Calculated properties

We ran DFT (PBEsol) on Al_4 cluster adsorbed on a freestanding MoS$_2$ monolayer with a top-side S vacancy concentration of 1/16 (not reacted with the substrate) (remark: the same calculation in r2SCAN+rVV10 missed its lab check; the flat form isn't level) and found that its energy of the heaped or upright form less the flat-lying form is -0.37 eV.

We ran HSE06 on r²SCAN geometries on a Zn atom (bonded to 3 O; to 4 O without the defect; 1.69 Å from the defect) at an O vacancy holding one H (charge -1; as H on metal; the missing O was bonded to 2 In and 1 Zn; nearest metals Zn at 1.7 Å, In at 1.7 Å, In at 2.3 Å, Zn at 3.2 Å and In at 3.3 Å) in amorphous InGaZnO4 of low density (5.53 g/cm³) (remark: such values missed their lab check; a learned potential made the glass; metals trap two of the electrons, and in HSE06 such forms are almost never as stable as charge +1; the sign means little, as η is near 1) and found that its quadrupole coupling C_Q of ⁶⁷Zn is 10.7 MHz.

When an O atom (of a hydroxyl; neighbours Ga at 1.98 Å (which has 5 O), Ga at 2.10 Å (5 O), In at 2.14 Å (6 O); H at 1.005 Å; 1.01 Å from the defect) at interstitial H (charge +1; as a hydroxyl; nearest metals Ga at 2.5 Å, Ga at 2.6 Å, In at 2.7 Å, In at 2.8 Å and In at 2.9 Å) in amorphous In-Ga-O with In:Ga = 2:1 is calculated with r²SCAN ΔSCF (remark: a learned potential made the glass; without the cell's charged background, about 0.2 eV higher per unit of positive charge), the core-level O 1s binding-energy shift (relative to its element's mean in the defect-free film) is 1.52 eV.

When adsorbed MoO$_2$I on Si-terminated tetragonal MoSi$_2$(112) is calculated with rev-vdW-DF2 (remark: the surface itself rearranges), the zero-point energy change on adsorption is 0.04 eV, the net Bader charge on the adsorbate is -1.75 e, the work function change on adsorption (one adsorbate per 1.24 nm²) is 0.56 eV and the highest harmonic wavenumber of the adsorbate is 603 cm-1.

We ran DFT (r2SCAN) on vanadium interstitial in amorphous Ti$_{42}$C$_{17}$N$_{41}$ (relaxed from the largest voids, site-averaged) (remark: a learned potential made the glass) and found that its Bader charge of V (at the easiest hop's saddle) is 1.36 e, its Bader volume of V (at the easiest hop's saddle) is 10.7 Å³, its magnetic moment of V (at the easiest hop's saddle) is 1.40 μB and its distance from V to its nearest atom (at the easiest hop's saddle) is 1.98 Å.

When P randomly substituted for Rh in Rh (space group #225) (defect-to-lattice-site ratio 2.9:100) is calculated with r²SCAN on PBEsol geometries, the density of states at the Fermi level is 1.1 states/(eV atom).

When polar orthorhombic (Pca21) Hf0.5Zr0.5O2 ((101) film at +1% biaxial strain, one quasi-random Hf16Zr16O64 cell, single domain, axis 1 the long one and 3 along the polarization as counted from fluorite) is calculated with DFT (LDA) (remark: not checked against measurements), the elastic constant C11 is 397 GPa, the elastic constant C22 is 409 GPa, the elastic constant C33 is 387 GPa, the elastic constant C23 is 133 GPa, the elastic constant C13 is 123 GPa and the elastic constant C12 is 154 GPa.

When the ligand redistribution ZrCl$_4$(g) + AlI$_3$(g) → ZrCl$_3$I(g) + AlClI$_2$(g) is calculated with collision-limit rate theory on ωB97M-V//ωB97X-D3(BJ) (remark: not checked against measurements; no saddle was found, and the real rate may be far lower), the log10 of an upper bound on the reaction probability per collision (100 °C, high-pressure limit) is -0.2, the log10 of an upper bound on the reaction probability per collision (200 °C, high-pressure limit) is -0.1, the log10 of an upper bound on the reaction probability per collision (300 °C, high-pressure limit) is -0.1 and the log10 of an upper bound on the reaction probability per collision (400 °C, high-pressure limit) is -0.1.

We ran r²SCAN-D4//ωB97X-D3(BJ) on the post-reaction complex of the ligand exchange SnCl$_4$ + AlH(CH$_3$)$_2$ → SnHCl$_3$ + Al(CH$_3$)$_2$Cl in the gas phase (S = 0) (remark: not checked against measurements) and found that its enthalpy at 298 K relative to the separated reactants is -152.0 kJ/mol.

When gaseous P(OtBu)3 is calculated with PBE0-D3(BJ), the dipole moment is 0.92 D, the HOMO energy is -6.36 eV, the theoretical HOMO-LUMO gap is 6.16 eV, the zero-point energy is 998.6 kJ/mol, the standard entropy at 298 K is 609 J/(mol K) and the harmonic wavenumber of the strongest infrared band is 992 cm-1.

We ran B2GP-PLYP-D3(BJ)//ωB97X-D3(BJ) on gaseous GaCl(NEt2) (name: chloro(diethylamido)gallium) (remark: not checked against measurements) and found that its vertical ionization energy is 8.10 eV, its vertical electron affinity is 1.54 eV, its adiabatic electron affinity is 2.29 eV and its anion vertical detachment energy is 2.86 eV.

We ran r²SCAN on HSE06 geometries on a $\mathrm{V_{Zr}}$ center in monoclinic ZrO$_2$ (space group #14) (charge -1, spin 1/2, about C1 symmetry, nucleus: O with 3 Zr at 2.06 to 2.11 Å, 2.89 Å from the atom with the most spin) (remark: the state is in doubt) and found that its quadrupole coupling eQVzz/h of ¹⁷O is 0.79 MHz and its net spin on the atom (in its Voronoi cell) is 0.016 electrons.

When Lu$_2$Au$_2$In intermetallic (space group #127) (r2SCAN lattice parameters and atomic positions) is calculated with HSE06 + Boltzmann transport with a constant mean free path (remark: the same calculation in r2SCAN missed its lab check; so anisotropic that a polycrystal's value can lie far from the mean), the ordinary weak-field Hall coefficient at 295 K (negative if electron-like) (field along a) is 2.93 ×10⁻¹⁰ m³/C, the ordinary weak-field Hall coefficient at 295 K (negative if electron-like) (field along c) is -5.15 ×10⁻¹⁰ m³/C and the ordinary weak-field Hall coefficient at 295 K (negative if electron-like) (averaged over directions) is 0.235 ×10⁻¹⁰ m³/C.

When the gas-phase ion-pair formation e⁻ + EtC≡CEt → CH3CH2CCCH2⁺ + CH3⁻ + e⁻ (parent molecule: 3-hexyne) is calculated with r²SCAN-D4//ωB97X-D3(BJ) (remark: not checked against measurements), the thermochemical threshold energy at 0 K is 10.72 eV.

When Y2BiO2 (space group I4/mmm) (r2SCAN structure) is calculated with LAK, the product ρλ of resistivity and mean free path (constant mean free path, along a) is 17.5 ×10⁻¹⁶ Ω m², the product ρλ of resistivity and mean free path (constant mean free path, along c) is 8180 ×10⁻¹⁶ Ω m² and the product ρλ of resistivity and mean free path (constant mean free path, from the conductivity's mean over directions) is 26.2 ×10⁻¹⁶ Ω m².

When the gas-phase dissociative ionization e⁻ + Fe(C6H6) → Fe + C6H6⁺ + 2 e⁻ is calculated with ωB97M-V//ωB97X-D3(BJ) (remark: not checked against measurements; unsure, as CCSD(T) disagrees; spin-contaminated), the thermochemical threshold energy at 0 K is 9.37 eV.

We ran ωB97M-V//ωB97X-D3(BJ) on the gas-phase dissociation AlCl2(dmae)⁻ → AlCl2 + dmae⁻ (dmae: 2-dimethylaminoethoxo) (remark: not checked against measurements; the ion is at best metastable; a dipole-bound anion wouldn't show in this basis) and found that its dissociation energy at 0 K is 3.93 eV.

When the a fault with a vector of about [0.43 -0.36 0.5], which began as the Al-rich antiphase boundary on (2 1 0) with displacement vector 1/2[1 -1 1] in CsCl-type IrAl is calculated with PBEsol + Landauer transport (remark: the same calculation in r2SCAN missed its lab check on pure metals' clean boundaries; it slid to another displacement vector as it relaxed), the specific resistance is 4.21 fΩ m², the mean electron reflection probability is 58.1 % and the Landauer conductance per area is 0.1380 ×10¹⁵ S/m².

We ran r²SCAN on HSE06 geometries on In on Si's site next to In on Si's site in diamond cubic Si (space group Fd-3m) (charge -1, spin 1/2, about D3d symmetry) and found that its net spin on all the In atoms is 0.48 electrons and its net spin on all the Si atoms is 0.52 electrons.

When an O atom (bonded to H and C, and to Hf of the surface; donating an H bond to O) of intact adsorbed acetic acid on pristine (001) facet of m-HfO$_2$ (surface concentration Γ = 0.95 nm⁻²) is calculated with r²SCAN ΔSCF on r²SCAN+rVV10 geometries (remark: not checked against measurements; the surface is metastable, as it has a lower form; at best metastable, as a reacted form is lower; a bond of the surface opens), the core-level O 1s binding-energy shift (relative to O bonded to H and C in gaseous AcOH) is -1.43 eV, the initial-state part of the O 1s shift (relative to O bonded to H and C in gaseous AcOH) is 0.63 eV and the final-state (screening) part of the O 1s shift (relative to O bonded to H and C in gaseous AcOH) is -2.06 eV.

When polar orthorhombic (Pca21) HfO2 with Y on 12.5% of the cation sites and Nb on 12.5% of the cation sites (stress-free, one quasi-random Hf24Y4Nb4O64 cell, single domain, axis 1 the long one and 3 along the polarization as counted from fluorite) is calculated with DFT (r2SCAN) (remark: not checked against measurements), the elastic constant C11 is 318 GPa, the elastic constant C22 is 382 GPa, the elastic constant C33 is 375 GPa, the elastic constant C23 is 122 GPa, the elastic constant C13 is 90 GPa and the elastic constant C12 is 119 GPa.

We ran rev-vdW-DF2 on solid W(C10H16Si)(CO)3 (C10H16Si has SMILES Cc1ccc([Si](C)(C)C)cc1) (hypothetical molecular crystal, P21/c, primitive cell containing 4 f.u., structure prototype: the Cr analog) (remark: this method missed its lab check on differences between like compounds; this functional's sublimation energies depend on the pseudopotentials) and found that its static sublimation energy (no vibrations) is 126.1 kJ/mol, its sublimation enthalpy at 298 K (estimated as the static energy minus 2RT) is 121.1 kJ/mol, its energy to separate the crystal into unrelaxed molecules is 130.2 kJ/mol and its energy change of a free molecule on relaxing from its shape in the crystal is -4.1 kJ/mol.

We ran r²SCAN on r²SCAN+rVV10 geometries on intact adsorbed CF3COOH on bare Cu(111) slab (surface concentration Γ = 1.14 nm⁻²) and found that its work function with the adsorbate is 4.89 eV.

When an O atom (bonded to 1 In, 2 Ga and 1 Zn at 1.88 to 2.55 Å) in amorphous In-Ga-Zn oxide (In:Ga:Zn = 2:2:1) (defect-free, quenched sample 7) is calculated with HSE06 on r²SCAN geometries (remark: such values missed their lab check; a learned potential made the glass), the quadrupole coupling C_Q of ¹⁷O is 3.12 MHz.